Calculated properties

Q: What does r2SCAN ΔSCF on r2SCAN+rVV10 geometries give for a surface Hf atom (bonded to 3 O and 4 F, and to Cl of the adsorbate; 2.7 Å below the adsorbate-free surface's top heavy atom) beside intact adsorbed HCl on amorphous HfO2 with 6.7 F per nm² (coverage 0.84 per nm²) (remark: its lab check passed, but had no case like this; one small patch, and a learned potential made the glass; the surface is metastable, as it has a lower form; at best metastable, as a reacted form is lower; less sure for a transition metal in a compound)?
A: The Hf 4f7/2 binding energy shift relative to the substrate peak is 0.93 eV, the initial-state component of the Hf 4f7/2 binding energy shift with respect to the substrate line is 0.76 eV and the Hf 4f7/2 final-state shift vs. the substrate line is 0.17 eV.

Q: What does DFT (LDA) give for the PtSSe/HfS2 heterobilayer (PtSSe on top, ordered Se-Pt-S from the bottom) under interlayer sliding from AbC AcB to AbC BaC stacking (sites lettered from the bottom, anions in capitals, strained to a common lattice) (remark: not checked against measurements; the LDA lacks long-range dispersion)?
A: The Eb in AbC AcB stacking is 12.30 meV/Å^2.

Q: What does RPBE ΔSCF on r2SCAN+rVV10 geometries give for a surface Ti atom (bonded to 5 N, and to Si of the adsorbate; level with the adsorbate-free surface's top heavy atom) beside reacted SiMe2Cl2 (split into C2H6ClSi (on Ti) and Cl (on Ti)) on bare TiN(100) (coverage 0.86 per nm²) (remark: its lab check passed, but had no case like this; other products may be lower)?
A: The Ti 2p3/2 binding energy shift relative to the substrate peak is -0.01 eV.

Q: What does LAK on r2SCAN geometries give for an In atom (with a share of the trapped electrons; neighbours O at 2.07, 2.14, 2.15 and 2.15 Å; nearest metal In at 2.95 Å; 4.33 Å from the defect) at interstitial H (charge -1; as a hydroxyl; nearest metals In at 2.4 Å, In at 2.5 Å, In at 2.7 Å, In at 2.9 Å and Ga at 3.2 Å) in amorphous multicomponent oxide with In, Ga and Zn cations in a mole ratio of 10:1:1 (remark: such values missed their lab check, which had only other elements; a learned potential made the glass; it may ionize in a larger cell; metals trap two of the electrons, and in HSE06 such forms are almost never as stable as charge +1; includes a lasting rearrangement of the glass)?
A: The QCC C_Q for In-115 is 207 MHz and the asymmetry parameter η of the electric field gradient tensor is 0.47.

Task: estimate the HSE06 (relaxed in HSE06) result for Cl on O's site in amorphous In-Ga oxide (In:Ga = 3:1) (remark: a learned potential made the glass; not checked against measurements; a lower hop is often missed; one hop doesn't show how mobile it is).
Answer: spread (standard deviation) across sites of the lowest one-hop diffusion barrier of Cl, charge +1 0.49 eV

Task: estimate the DD-PBE0 on HSE06 geometries result for Cl on O's site next to Si on Al's site in alpha-Al2O3 (R-3c) (charge -1, spin 1/2, about C1 symmetry, nucleus: O with 4 Al at 1.87 to 1.98 Å, 2.72 Å from the atom with the most spin).
Answer: isotropic hyperfine interaction with the oxygen-17 nucleus -23.2 MHz, ¹⁷O anisotropic HFCC A_aniso (A∥ = A_iso + 2A_aniso) -2.91 MHz, CQ(¹⁷O) 2.62 MHz and ∫(ρ↑ − ρ↓) dV over the atom's Voronoi cell 0.021 electrons

Q: What does hybrid DFT (HSE06) give for a Be–vacancy defect pair (Be_{Al}–V_{Al}) in wurtzite AlN (P6_3mc, #186) (in its lowest form at each charge) (remark: the spin is unsure; not checked against measurements)?
A: The relaxation volume in charge state 0 is 2.0 Å^3, the rate of change of formation energy with (001) in-plane biaxial tensile strain at charge 0 is -5 meV/%, the rate of change of the formation energy with uniaxial-stress tensile strain along [100], q = 0, lowest value over orientations is -3 meV/% and the strain derivative of the defect formation energy for uniaxial stress along [100] (tensile strain positive), charge state 0, maximum over defect orientations is 0 meV/%.

Q: What does r2SCAN+rVV10 give for the band of the O-H stretch of weakly hydrogen-bonded OH bonded to Si (the higher in wavenumber of 2 such; 2 modes per cell) at the reacting site before the step O-SiMe3* + AlCl3 → O-AlCl2* + SiMe3Cl (earlier: SiMe3(NMe2) binds at O-H and loses NMe2 as HNMe2) on α-cristobalite SiO2(101) with 4.9 single silanols per nm² (1.6 nm² cell) (remark: such values missed their lab check in r2SCAN+rVV10; rough for a hydrogen-bonded group)?
A: The Morse-corrected vibrational frequency is 3557 cm-1.

Q: What does DFT (r2SCAN) give for a Zn atom (bonded to 5 O; 3.58 Å from the defect) at an O vacancy (charge +2; the missing O was bonded to 1 Ga and 2 Zn; nearest metals Zn at 1.8 Å, Ga at 1.9 Å, Zn at 2.2 Å, Ga at 3.1 Å and Zn at 3.4 Å) in gallium zinc oxide (amorphous, 1 Ga per 2 Zn) (remark: not checked against measurements; a learned potential made the glass; includes a lasting rearrangement of the glass; without the cell's charged background, about 0.2 eV higher per unit of positive charge; with the core hole its sign may differ)?
A: The initial-state chemical shift of the Zn 1s binding energy from its mean in the defect-free film is -0.22 eV and the Zn 1s BE shift (initial state only, same atom, defective minus pristine) is -0.10 eV.

Task: estimate the ωB97X-D3(BJ) result for the product complex of the gas-phase ligand exchange Al(CH3)2Cl + Al(N(CH3)2)3 → Al(N(CH3)2)(CH3)Cl + Al(N(CH3)2)2(CH3) (singlet).
Answer: entropy minus the summed entropies of the isolated reactants, all at 1 bar and 298 K -221.5 J/(mol K), r_Al–N (extra reactant–reactant bond) 1.94 Å, Mayer bond order of the additional Al–N bond between the two reactants 0.67 and sum of Hirshfeld charges on the atoms of the first reactant -0.20 e

Task: estimate the HSE06 on r2SCAN+rVV10 geometries result for rock salt AlN with In on 8.33% of the cation sites and Gd on 8.33% of the cation sites (stress-free, one quasi-random Al40In4Gd4N48 cell) (remark: the same calculation in r2SCAN+rVV10 missed its lab check).
Answer: ΔE vs. wurtzite (B4) 444.8 meV per formula unit

Q: What does B2GP-PLYP-D3(BJ)//ωB97X-D3(BJ) give for gaseous Hf(GeH3)(NMe2)3 (name: tris(dimethylamido)(germyl)hafnium) (remark: not checked against measurements; the ion is at best metastable; a dipole-bound anion wouldn't show in this basis)?
A: The adiabatic EA is -0.30 eV.